Calculated properties

formula; space group; method; remark; cell volume per atom [A^3/atom]
ordered Hf1.5Zr1.5In4; Amm2, no. 38; r2SCAN; -; 23.5
FrAg2CuTeS; Cm, no. 8; PET-MAD-S 1.6 (machine-learned potential); -; 34.6
In3Ga3AsP5; Pm, no. 6; HSE06; -; 24.6
Ti-W-Al-Cu compound Ti2W10Al3Cu; Fmm2, no. 42; r2SCAN; -; 15.3
Ca3Pd2Ag; P4/mmm; r2SCAN+SOC; -; 22.7
GaAlSb2; Pmn21; PBEsol; -; 28.8
Y-Pt-Al compound YPt2Al; R-3m, no. 166; r2SCAN; -; 19.1
Ag-Cu-Al compound Ag4Cu3Al; R3m, no. 160; SevenNet-0 (machine-learned potential); -; 15.6
FeIr2; C2/m; MACE-MPA-0 (machine-learned potential); not the ground state; 13.6
Rh2WO6 (rhodium tungsten oxide); P4_2/mnm, no. 136; r2SCAN; -; 10.8
Co-Pt-Al compound CoPtAl2; P4/mmm, no. 123; r2SCAN+rVV10; -; 12.8
Sc3Se; Cmcm; AM05; -; 20.7
PbCd4Te5; Imm2; PBEsol; -; 36.4
Pt-Ni compound Pt5Ni4; I4/mmm, no. 139; MEAM (force field); -; 13.3
Sc2S3; Fddd; r2SCAN; -; 21.4
ordered AlTe0.5S0.5; P4/mmm, no. 123; PBEsol; -; 21.0